{"formula": "RuPdNi2", "sg": "P4/mmm", "case": "in the MnPdNi2 lattice", "xc": "PBEsol", "net magnetization [μ_B/atom]": 0.00}